amorphous SiO2 with 4.1 OH per nm², reaction O-[C4H12NSi]* + AlMe2(OiPr) → O-AlMe(OiPr)* + [C4H12NSi]Me (AlMe2(OiPr) = isopropoxodimethylaluminium) at a full inhibitor layer of bis(dimethylamino)dimethylsilane (bound by SiMe2(NMe2)2 + H* → SiC4H12N* + C2H7N; 2.1 per nm²), 1.45 nm² cell, gas at 10 Pa
functional: transition-state theory on optB88-vdW//r2SCAN+rVV10
remark: not checked against measurements; one patch of a glass that a learned potential made; the slab has a lower form; with estimated vibrations
lg(k/s⁻¹) for the reaction starting from the adsorbed state, 250 °C: -6.7

a-InGaZnO (In:Ga:Zn = 3:1:2), In atom (neighbours O at 2.07, 2.08 and 2.12 Å; H at 1.76 Å; nearest metal Ga at 3.28 Å; 1.76 Å from the defect) at an O vacancy holding two H (charge +2; as one H on metal and a hydroxyl; the missing O was bonded to 2 In and 1 Ga; nearest metals In at 2.1 Å, In at 2.4 Å, Ga at 2.4 Å, Ga at 3.2 Å and Zn at 3.5 Å)
functional: HSE06 ΔSCF on r2SCAN geometries
remark: not checked against measurements; a learned potential made the glass; without the cell's charged background, about 0.2 eV higher per unit of positive charge
ΔEB(In 3d) with respect to the pristine-film In average: 0.50 eV

gas-phase reaction Pb(NEtMe)2 → Pb(NHMe)(NEtMe) + C2H4
functional: PBE0-D3(BJ)
remark: not checked against measurements
reaction enthalpy change, ΔH_rxn (298 K): 86.6 kJ/mol
reaction entropy change at 298 K, 1 bar: 178 J/(mol K)

the gas-phase reaction SiH3OC(CF3)(CHC(CF3)(O)) → SiHOC(CF3)(CHC(CF3)(O)) + H2
functional: optB88-vdW//ωB97M-V
remark: the same calculation in ωB97M-V missed its lab check on main-group barriers
Eyring activation enthalpy at 298 K (single step): 230.1 kJ/mol

fluorinated bixbyite In2O3(111), with 3.4 bridging F per nm², after adsorbing 4.5 HF per nm², 1.78 nm² cell
functional: r2SCAN+rVV10
remark: a rebuilt layer, which a real surface needn't reach
vacuum level offset between the modified and unmodified surfaces (modified minus unmodified), referenced to the bulk-like region of the slab: 0.48 eV

the gas-phase reaction HF + SiH3OSiOSiH3 → SiHF(OSiH3)2, second reactant: a molecular model of a twofold Si, which is a silylene; surface modeled: silica
functional: ωB97X-D3(BJ)
interatomic distance of the former H–F bond in the product: 2.48 Å
Mayer's bond order for the ruptured hydrogen-fluorine bond in the reaction product: 0.00
interatomic distance R(H-Si) of the newly created bond in the product: 1.47 Å
Mayer bond order of the product's new hydrogen–silicon bond: 0.97
interatomic distance R(Si-F) of the newly created bond in the product: 1.60 Å
Mayer bond order of the product's new silicon–fluorine bond: 1.13

single gas-phase pair of neutral Ne and Ru atoms, lowest-energy electronic solution found
functional: scalar-relativistic r2SCAN
energy of the next electron configuration found above the lowest at 0.2 Å separation: 0.77 eV
energy of the next electron configuration found above the lowest at 0.25 Å separation: 0.72 eV
energy of the next electron configuration found above the lowest at 0.3 Å separation: 0.09 eV
energy of the next electron configuration found above the lowest at 0.35 Å separation: 0.30 eV
energy of the next electron configuration found above the lowest at 0.45 Å separation: 0.95 eV
energy of the next electron configuration found above the lowest at 0.8 Å separation: 0.84 eV

β-N4Si3 (space group P63/m, #176), vacant N site, charge +2, spin 1/2, on the N site with 3 Si at a mean 1.73 Å, about Cs symmetry, nucleus: Si with 3 N at 1.68 Å, 3.49 Å from the atom with the most spin
functional: r2SCAN on HSE06 geometries
remark: this charge is never the stable one
site spin magnetisation (Voronoi-cell integration): 0.203 electrons

bare (010) surface of NiSi (space group Pnma, b < a and b < c), surface Si atom (bonded to 4 Ni and Si, and to Si of the adsorbate; 0.1 Å above the adsorbate-free surface's top heavy atom) beside reacted SiH3Cl (split into SiH3 (on Ni and Si) and Cl (on Si)), coverage 0.89 × 10¹⁴ cm⁻²
functional: RPBE ΔSCF on r2SCAN+rVV10 geometries
remark: its lab check passed, but had no case like this; the thin slab distorts; the surface is metastable, as it has a lower form; other products may be lower
Si 2p3/2 binding energy (referenced to the Fermi level, calibrated to one measured line): 99.30 eV
XPS chemical shift of Si 2p3/2 from the substrate component: -0.37 eV

GaN in the NaCl (B1) structure containing 4.17% zinc and 4.17% zirconium on the metal sites, cell and ions relaxed to zero stress, single Ga44Zn2Zr2N48 SQS cell
functional: r2SCAN+rVV10
ECN of N: 5.9
average length of bonds to N: 2.115 Å

tetragonal (P42/nmc) Hf0.5Zr0.5O2 co-doped with La on 3.12% and Gd on 3.12% of the cation sites, with compensating vacancies on 1.56% of the O sites, cell and ions relaxed to zero stress, single Hf15Zr15LaGdO63 SQS cell
functional: r2SCAN+rVV10
remark: the tetragonal cell is distorted, and is tetragonal only on average
cell volume normalized per cation site: 33.89 Å^3

AlPt (space group P213, #198), freestanding nanowire (growth direction [111], diameter 0.42 nm), 8 atoms per unit cell, composition Al4Pt4, T = 300 K, transport along the wire axis
functional: PBEsol + non-self-consistent spin-orbit coupling on rescaled r2SCAN geometries
remark: not checked against measurements; partly reconstructed from the ideal cut; gapped, so only thermal carriers conduct and the value is very unsure
ballistic Landauer conductance: 0.0028 G₀
G_ballistic/A: 0.0016 ×10¹⁵ S/m²
ratio of ballistic conductance per cross-sectional area to that of the bulk: 0.0079
bulk-normalized conductivity (CRTA, same τ as bulk): 0.0027

gaseous (cyclopentadienyl)tris(dimethylamido)hafnium (HfCp(NMe2)3), Hf atom (bonded to 3 N and 5 C), isolated molecular species
functional: r2SCAN ΔSCF on r2SCAN+rVV10 geometries
remark: its lab check passed, but lacked some of these elements; less sure for a transition metal in a compound
shift in Hf 4f7/2 core ionisation energy relative to hafnium attached to 4 Cl in HfCl4 gas: -3.82 eV
initial-state component of the Hf 4f7/2 binding energy shift with respect to Hf coordinated by 4 Cl atoms in gaseous HfCl4: -3.29 eV
Hf 4f7/2 final-state shift (screening part only) vs. Hf bonded to 4 Cl in HfCl4(g): -0.53 eV

monoclinic HfO2 (space group P21/c, #14), Nb at the Hf position, total magnetic moment 0 μB for q = +1 and 1 μB for q = 0
functional: DD-r2SCAN
remark: such values missed their lab check
reorganization energy in charge state +1, from the optimized geometry of charge state 0: 0.95 eV
Huang-Rhys parameter for charge state +1, from the relaxed geometry of charge state 0: 15
effective harmonic phonon energy of the q = +1 potential energy curve in the +1/0 configuration coordinate diagram: 56 meV
reorganization energy in charge state 0, from the optimized geometry of charge state +1: 0.97 eV
Huang-Rhys parameter for charge state 0, from the relaxed geometry of charge state +1: 16
effective harmonic phonon energy of the q = 0 potential energy curve in the +1/0 configuration coordinate diagram: 54 meV

Ca-alloyed rock-salt MgO containing 8 Ca in place of Mg per 16 formula units, single stress-free SQS, space group P1, pseudocubic axes a ≤ b ≤ c, single-domain response at 0 K and constant strain
functional: GGA-PBEsol
remark: not checked against measurements; r2SCAN+rVV10 misses the rise in permittivity seen in real (Be,Mg)O films
secant permittivity along a between ±1 MV/cm: 26.6
field-induced polarization along a at 1 MV/cm (stiffer sense): 2.17 μC/cm2
capacitive energy density at an a-axis electric field of 1 MV/cm with the stiffer polarity: 1.05 J/cm³
P(1 MV/cm) − P(0) along a in the softer sense: 2.37 μC/cm2
dielectric energy density under 1 MV/cm applied in the more polarizable sense along a: 1.17 J/cm³

Zr solute atom in the [001]-tilt Σ5 (210) symmetric grain boundary of bcc Mo, 0.89 nm² per solute atom
functional: r2SCAN meta-GGA
remark: not checked against measurements
ΔE_seg,FS from substitutional bulk Mo, solute in as-cleaved position, negative if bound: -1.09 eV